Simulation summary

BSb, sheet by DFT (r2SCAN) -> conduction band minimum below the vacuum level 4.22 eV